Computed values

formula & symmetry & theory & result \\
\hline
Ti2Ni2InBi & I-42d & r²SCAN & electron mass (in the ab plane) 0.94 m_e; electron mass (along c) 0.92 m_e \\
high-pressure clinoenstatite (magnesium metasilicate) & No. 15 & r²SCAN & electron mass (at 5° from c) 0.40 m_e; electron mass (along b) 0.44 m_e; electron mass (at 5° from the normal to the bc plane) 0.46 m_e \\
monoclinic PaICl & No. 12 & r²SCAN+rVV10 & electron mass (along b) 2.0 m_e; electron mass (at 3° from the normal to the ab plane) 6.4 m_e; electron mass (at 3° from a) 19 m_e \\
ZnFeSn2O6 & P1 & r²SCAN+U & electron mass (at 12° from [1−11]) 0.25 m_e; electron mass (across that direction) 0.26 m_e \\
BaPbCr2O8 & C2/m & r²SCAN & electron mass (along b) 1.4 m_e; electron mass (at 15° from a) 2.1 m_e; electron mass (at 15° from the normal to the ab plane) 6.7 m_e \\
monoclinic lithium copper fluorosulfate (LiCu(SO4)F) & No. 15 & r²SCAN & electron mass (along b) 12 m_e \\
cotunnite-type strontium hydride & - & r²SCAN & electron mass (along b) 0.50 m_e; electron mass (along a) 0.63 m_e; electron mass (along c) 0.93 m_e \\
tetragonal KBaNpO4 & No. 107 & r²SCAN & electron mass (in the ab plane) 2.4 m_e \\
YSiSe3 & P21/c & r²SCAN & electron mass (at 17° from a) 1.0 m_e; electron mass (at 17° from the normal to the ab plane) 2.9 m_e; electron mass (along b) 3.5 m_e \\
monoclinic K2Ag2MgBr6 & No. 12 & r²SCAN+rVV10 & electron mass (along b) 0.31 m_e; electron mass (at 10° from a) 0.39 m_e; electron mass (at 10° from the normal to the ab plane) 0.46 m_e \\
TlThCl5 & Immm & r²SCAN+rVV10 & electron mass (along b) 1.4 m_e; electron mass (along a) 2.4 m_e; electron mass (along c) 39 m_e \\
orthorhombic CaBi2O(PO4)2 & No. 62 & r²SCAN & electron mass (along b) 0.92 m_e; electron mass (along c) 1.4 m_e \\